Simulation summary

Co in Fm-3m, free-standing 0.4 nm thick (111) film, 2 atomic layers, 300 K, current along [1-21] by PBEsol (remark: not checked against measurements) -> width-normalized ballistic conductance 6.43 G₀/nm, Sharvin conductance per unit area 1.25 ×10¹⁵ S/m², ballistic conductance per unit area relative to bulk 0.743, σ/σ_bulk (same constant τ) 0.861, majority-spin ballistic conductance fraction G_maj/(G_maj + G_min) 43 %
sapphire (Al2O3), manganese-on-aluminum substitution (Mn_{Al}), charge +1, 3 unpaired electrons, no free-carrier scattering, 1e20 defects/cm³ by HSE06 (partly with r2SCAN force constants) + T-matrix and Boltzmann transport (remark: the same calculation in r2SCAN missed its lab check on dopants that give free carriers; leaves out scattering by the defect's spin or reorientation) -> mode-averaged phonon scattering rate at 2 THz due solely to defect-induced mass disorder 0.087 ns⁻¹, mode-averaged phonon scattering rate at 3 THz due solely to defect-induced mass disorder 0.54 ns⁻¹, mode-averaged phonon scattering rate at 4 THz due solely to defect-induced mass disorder 2.3 ns⁻¹, mode-averaged phonon scattering rate at 6 THz due solely to defect-induced mass disorder 39 ns⁻¹, mode-averaged phonon scattering rate at 8 THz due solely to defect-induced mass disorder 69 ns⁻¹, mode-averaged phonon scattering rate at 12 THz due solely to defect-induced mass disorder 32 ns⁻¹
the gas-phase dissociative ionization e⁻ + SrCl2 → SrCl + Cl⁺ + 2 e⁻ by r2SCAN-D4//ωB97X-D3(BJ) (remark: not checked against measurements) -> thermochemical threshold at 0 K 17.93 eV
reaction Ru(chd)(CO)3(g) + SiH3CH3(g) → RuSi(s) + chd(g) + 1/6 C6H6(g) + 3 CO(g) + 5/2 H2(g), chd: 1,3-cyclohexadiene by rev-vdW-DF2 (remark: this method missed its lab check, putting depositions too far uphill) -> electronic energy of reaction 2.22 eV, ΔrG at 200 °C, pi = 1 bar for every gas -1.07 eV, ΔrG at 300 °C, pi = 1 bar for every gas -1.67 eV, ΔrG at 400 °C, pi = 1 bar for every gas -2.27 eV
quartz (SiO2) in P3221, trigonal, hafnium–hydrogen complex (Hf_{Si}–H_{i}), charge +1, C1 symmetry, atom: the defect's H, with 1 O as neighbours by r2SCAN (remark: further local modes may be missing) -> d(H···O) to the closest acceptor that O–H points towards 1.92 angstrom, oxygen–oxygen distance from the donor to the closest acceptor that its O–H bond points towards 2.91 angstrom, θ(O-H...O) to the closest acceptor in front of the O-H bond 173 °
In2O3 (amorphous), O atom (bonded to 4 In; 3.26 Å from the defect) (the lower in shift of 2 such) at an O vacancy (charge +2; the missing O was bonded to 4 In; nearest metals In at 2.2 Å, In at 2.5 Å, In at 2.9 Å, In at 3.0 Å and In at 3.6 Å) by r2SCAN (remark: not checked against measurements; a learned potential made the glass; without the cell's charged background, about 0.2 eV higher per unit of positive charge; with the core hole its sign may differ) -> initial-state contribution to the O 1s binding energy shift from the average over O atoms in the defect-free film 0.18 eV, initial-state oxygen 1s core-electron binding energy minus that of the same atom without the defect -0.01 eV
tetragonal La1 Ru2 Si2 in I4/mmm, tetragonal, r2SCAN structure by r2SCAN + spin-orbit coupling -> ballistic conductance per unit area across the (001) plane 0.608 ×10¹⁵ S/m², ballistic conductance per unit area across the (100) plane 0.345 ×10¹⁵ S/m², ballistic conductance per unit area across the (110) plane 0.361 ×10¹⁵ S/m², ballistic conductance per unit area across the (101) plane 0.398 ×10¹⁵ S/m², ballistic conductance per unit area across the (111) plane 0.366 ×10¹⁵ S/m²
MnP-type NiSi in Pnma, Zr on Ni's site next to a vacancy of Ni, in the lowest form on its migration path by PBEsol (remark: a rival form or path lies close; not checked against measurements) -> lowest principal value of the force dipole tensor (positive when it dilates the crystal) 1.5 eV, middle principal value of the elastic dipole tensor Pij (positive = expands the crystal) 6.0 eV, largest principal value of the elastic dipole tensor (positive for lattice expansion) 15.3 eV